Simulation summary

## Sr$_3$Sn$_2$O$_7$(100)/Cu$_2$ZnSnSe$_4$(100) heterojunction
r²SCAN+rVV10 with HSE06 band edges results
ΔE$_v$ (film relative to the substrate): -1.39 eV
ΔE$_c$ (film relative to the substrate): 1.98 eV

## MnTe(11$\bar{2}$0)/hexagonal CdSe(10$\bar{1}$0) heterojunction
r²SCAN+rVV10 with HSE06 band edges results
ΔE$_v$ (film relative to the substrate): 1.24 eV
ΔE$_c$ (film relative to the substrate): 0.85 eV

## CuInTe$_2$(001)/cubic CuI(100) heterojunction, fit 2
r²SCAN+rVV10 results
remark: not checked against measurements
ΔE$_v$ (film relative to the substrate): -0.15 eV
ΔE$_c$ (film relative to the substrate): -1.39 eV

## Ba$_3$In$_2$O$_6$(001)/NdN(100) heterojunction
r²SCAN+rVV10 with HSE06 band edges results
remark: 4f levels left out
ΔE$_v$ (film relative to the substrate): -1.92 eV
ΔE$_c$ (film relative to the substrate): -0.30 eV

## F-43m ScNiSb(110) on C2221 Y3TaO7(100)
r²SCAN+rVV10 with HSE06 band edges results
ΔE$_v$ (film relative to the substrate): 3.91 eV
ΔE$_c$ (film relative to the substrate): -0.79 eV

## cubic ZnS(110)/KNO$_3$(11$\bar{2}$0) heterojunction
r²SCAN+rVV10 with HSE06 band edges results
ΔE$_v$ (film relative to the substrate): 2.14 eV
ΔE$_c$ (film relative to the substrate): 0.49 eV

## Fm-3m Cs2PtCl6(110) on P4mm BaTiO3(110)
r²SCAN+rVV10 with HSE06 band edges results
ΔE$_v$ (film relative to the substrate): -1.11 eV
ΔE$_c$ (film relative to the substrate): -1.24 eV

## AlAs(110)/CuInSe$_2$(110) heterojunction, fit 2
r²SCAN+rVV10 with HSE06 band edges results
remark: this method missed its lab check
ΔE$_v$ (film relative to the substrate): -0.36 eV
ΔE$_c$ (film relative to the substrate): 0.88 eV

## P21/c SrNb2O6(101) on R-3m Ge4As2Te7(0001)
r²SCAN+rVV10 with HSE06 band edges results
ΔE$_v$ (film relative to the substrate): -3.51 eV
ΔE$_c$ (film relative to the substrate): 0.83 eV

## Fm-3m LaN(100) on P63mc BeO(10-10)
r²SCAN+rVV10 with HSE06 band edges results
ΔE$_v$ (film relative to the substrate): 3.77 eV
ΔE$_c$ (film relative to the substrate): -5.18 eV

## PdS$_2$(001)/GaP(100) heterojunction
r²SCAN+rVV10 with HSE06 band edges results
ΔE$_v$ (film relative to the substrate): 0.06 eV
ΔE$_c$ (film relative to the substrate): -1.24 eV

## BiOCl(001)/Ba$_2$Bi$_2$O$_5$(100) heterojunction
r²SCAN+rVV10 with HSE06 band edges results
ΔE$_v$ (film relative to the substrate): -0.94 eV

## SrCl$_2$(111)/SrAu$_2$O$_4$(110) heterojunction
r²SCAN+rVV10 with HSE06 band edges results
ΔE$_v$ (film relative to the substrate): -1.06 eV
ΔE$_c$ (film relative to the substrate): 2.46 eV

## Ba$_2$PbO$_4$(112)/InSe(0001) (P$\bar{6}$m2) heterojunction
r²SCAN+rVV10 with HSE06 band edges results
ΔE$_v$ (film relative to the substrate): -0.70 eV
ΔE$_c$ (film relative to the substrate): 0.61 eV

## CuGaSe$_2$(110)/Si$_3$Ge(112) [diamond structure (110)] heterojunction
r²SCAN+rVV10 results
remark: not checked against measurements
ΔE$_v$ (film relative to the substrate): -0.21 eV
ΔE$_c$ (film relative to the substrate): -0.09 eV

## ZnTe(110)/GaP(110) heterojunction
r²SCAN+rVV10 with HSE06 band edges results
ΔE$_v$ (film relative to the substrate): 0.22 eV
ΔE$_c$ (film relative to the substrate): 0.04 eV